r²SCAN predicts that Sn4Co (I41/acd) has a states at the Fermi level per eV per atom of its element (Co 3d) of 0.62, a states at the Fermi level per eV per atom of its element (Sn 5s) of 0.075 and a states at the Fermi level per eV per atom of its element (Sn 5p) of 0.22.
r²SCAN predicts that AlInAu (P4/nmm) has a resistivity times mean free path along worst axis of 13.4 ×10⁻¹⁶ Ω m².
r²SCAN+rVV10 gives K3Ag3P2 (R-3m) a hole mass (in the ab plane) of 0.67 m_e and a hole mass (along c) of 1.9 m_e.
r²SCAN gives RhMg2Ca8 (C2/m) an interband ε2 (0.5 eV) of 95, an interband ε2 (0.75 eV) of 42, an interband ε2 (1 eV) of 22, an interband ε2 (1.25 eV) of 14, an interband ε2 (1.5 eV) of 8.9 and an interband ε2 (2 eV) of 6.5.
r²SCAN gives InLaGe2 (P42mc) a plasma frequency of 2.73 eV, a rms Fermi velocity of 5.48 ×10⁵ m/s, a resistivity times mean free path of 40.6 ×10⁻¹⁶ Ω m², a lowest plasma frequency of 1.47 eV, a highest plasma frequency of 3.18 eV and a resistivity times mean free path along best axis of 30.9 ×10⁻¹⁶ Ω m².
r²SCAN+rVV10 shifted to the HSE06 gap predicts that C8H13ClN2O4Pd (P21/m) has a refractive index at long wavelengths of 1.66, an electronic permittivity of 2.74, a refractive index at 589 nm of 1.68, a birefringence at long wavelengths of 0.176, a birefringence at 589 nm of 0.192 and a Abbe number of 40.
r²SCAN gives AgAsF6 (Fm-3m) an electron density of states mass of 0.58 m_e, an effective density of conduction states at 300 K of 1.1e+19 per cm³, a distance to the next conduction band of 4.37 eV, a hole mass of 4.0 m_e, a hole density of states mass of 16 m_e and an effective density of valence states at 300 K of 1.6e+21 per cm³.
r²SCAN+rVV10 predicts that Bi2CuSr (I4/mmm) has a wavelength (dip in reflectance) of 520 nm and a reflectance (dip in reflectance) of 26 %.
r²SCAN gives ScSbO4 (I41md) an electron mass (in the ab plane) of 0.41 m_e and an electron mass (along c) of 0.33 m_e.
r²SCAN shifted to the HSE06 gap gives LiCu2AsS4 (I-42m) a refractive index at long wavelengths of 2.77, an electronic permittivity of 7.66, a refractive index at 589 nm of 3.46, a birefringence at long wavelengths of 0.191, a birefringence at 589 nm of 0.440 and an onset of direct absorption at 1 per μm of 1.81 eV.
r²SCAN gives InRh6Ti5 (P2/m) a resistivity times mean free path along worst axis of 41.1 ×10⁻¹⁶ Ω m².
r²SCAN+rVV10 gives CH5S (Cc) a mean Bader charge (C) of -0.08 e, a mean Bader charge (H) of 0.01 e and a mean Bader charge (S) of 0.01 e.
r²SCAN gives AlIr3Y2Si4 (P-4m2) a resistivity times mean free path along worst axis of 36.7 ×10⁻¹⁶ Ω m².
r²SCAN gives Pt7Rh4Zr (P-1) a plasma frequency of 4.10 eV, a rms Fermi velocity of 2.81 ×10⁵ m/s, a resistivity times mean free path of 9.33 ×10⁻¹⁶ Ω m², a lowest plasma frequency of 3.27 eV, a highest plasma frequency of 5.02 eV and a resistivity times mean free path along best axis of 6.77 ×10⁻¹⁶ Ω m².
r²SCAN gives NiCu8Zn3 (Pm) a mean Bader charge (Ni) of -0.18 e, a mean Bader charge (Cu) of -0.04 e and a mean Bader charge (Zn) of 0.18 e.
r²SCAN predicts that Pd5GeP (P4/mmm) has an absorption of a small sphere in water (400 to 700 nm) of 15 μm²/μm³ and an absorption of a small sphere in water (700 to 1350 nm) of 4.2 μm²/μm³.